crystal, system, functional, result
second intermediate in the aqueous cleavage of the Si-N bond of SiF3-NHSi(NH2)3 (a cluster model of silicon nitride) by water, "3 further explicit waters, in pure water, associative path; at this point: adduct", ωB97M-V/SMD//B3LYP-D4, Si-N Wiberg bond order (bond to the leaving group) 0.74; intrinsic atomic orbital charge on the central Si 1.95 e; intrinsic atomic orbital charge on the leaving N -1.20 e; Si-O Wiberg bond order (new bond) 0.68
third transition state in the aqueous cleavage of the Si-N bond of Si(NHSiH3)(NH2)2-NH2 (a cluster model of silicon nitride) by HO2⁻ (keeping its O-O bond), "3 further explicit waters, etchant at 1 mol/L, associative path; at this point: Si-N breaks", ωB97M-V/SMD//B3LYP-D4, Si-N Wiberg bond order (bond to the leaving group) 0.15; intrinsic atomic orbital charge on the central Si 1.75 e; intrinsic atomic orbital charge on the leaving N -0.83 e
"third intermediate of the wet etch of SiCN by aqueous H3PO4, for cleavage of the Si-N bond of the cluster SiF3-N(CH3)SiH3", "3 further explicit waters, etchant at 1 mol/L, associative path; at this point: adduct", ωB97M-V/SMD//B3LYP-D4, Si-N Wiberg bond order (bond to the leaving group) 0.45; intrinsic atomic orbital charge on the central Si 1.93 e; intrinsic atomic orbital charge on the leaving N -0.78 e
"TS2 of aqueous HF2⁻/NH4⁺ etching of the Si-N bond in Si(OH)3-NHSi(OH)3, a silicon nitride cluster", "3 further explicit waters, etchant at 1 mol/L, its parts already together, associative path; at this point: H transfer", ωB97M-V/SMD//B3LYP-D4, Si-N Wiberg bond order (bond to the leaving group) 0.60; intrinsic atomic orbital charge on the central Si 1.87 e; intrinsic atomic orbital charge on the leaving N -1.12 e
second intermediate in the H2SO4-assisted hydrolysis of the Si–N bond of SiF3-NHSiH3 (silicon nitride cluster model) in aqueous solution, "3 further explicit waters, etchant at 1 mol/L, its parts already together, associative path; at this point: adduct", ωB97M-V/SMD//B3LYP-D4, Si-N Wiberg bond order (bond to the leaving group) 0.47; Si-O Wiberg bond order (new bond) 0.64
fifth transition state in the aqueous cleavage of the Si-N bond of Si(NH2)2(OH)-NH2 (a cluster model of silicon nitride) by HF with HCl, "3 further explicit waters, etchant at 1 mol/L, its parts already together, associative path; at this point: Si-N breaks", ωB97M-V/SMD//B3LYP-D4, Si-N Wiberg bond order (bond to the leaving group) 0.11; intrinsic atomic orbital charge on the central Si 1.88 e; intrinsic atomic orbital charge on the leaving N -0.85 e
second transition structure in the reaction where the H2PO4⁻ anion cleaves the Si–N bond of Si(OH)F2–NHSiH3 (a molecular model of silicon nitride) in water, "3 further explicit waters, etchant at 1 mol/L, associative path; at this point: H transfer", ωB97M-V/SMD//B3LYP-D4, Si-N Wiberg bond order (bond to the leaving group) 0.61; intrinsic atomic orbital charge on the central Si 1.92 e; intrinsic atomic orbital charge on the leaving N -1.08 e
Si(NHSiH3)F2-NHSiH3 cluster model of silicon nitride at the third transition state of NH3-mediated Si–N bond hydrolysis in water, "3 further explicit waters, etchant at 1 mol/L, associative path; at this point: H transfer", ωB97M-V/SMD//B3LYP-D4, Si-N Wiberg bond order (bond to the leaving group) 0.39; intrinsic atomic orbital charge on the central Si 1.87 e; intrinsic atomic orbital charge on the leaving N -0.95 e
first transition state in the aqueous cleavage of the Si-N bond of Si(CH3)2(NH2)-NHSiH3 (a cluster model of SiCN) by HF with H3PO4, "3 further explicit waters, etchant at 1 mol/L, its parts already together, associative path; at this point: Si-F forms and H transfer", ωB97M-V/SMD//B3LYP-D4, Si-N Wiberg bond order (bond to the leaving group) 0.78; intrinsic atomic orbital charge on the central Si 1.59 e; intrinsic atomic orbital charge on the leaving N -1.14 e; Si-F Wiberg bond order (forming bond) 0.14